Task: estimate the GAM result for Y2Cu7Al (P-4m2).
Answer: electronic density of states near the Fermi level (within about 0.4 eV) 0.553 states/eV per atom

Task: estimate the BEEF-vdW result for a Pt substitutional on Ag (PtAg) in Ag4Zn (C2/m) (1 in 24).
Answer: electronic density of states near the Fermi level (within about 0.4 eV) 0.274 states/eV per atom

Q: What does TM give for a neutral Ge-on-Ni antisite defect (GeNi) in Pt2Ni2GeSi (P4mm) (24-atom cell)?
A: The electronic density of states near the Fermi level (within about 0.4 eV) is 0.409 states/eV per atom.

Task: estimate the GGA-PBEsol result for the neutral Se self-interstitial (Se_i) in In3SbSe2 (I4/mmm) (30-atom cell).
Answer: electronic density of states near the Fermi level (within about 0.4 eV) 0.340 states/eV per atom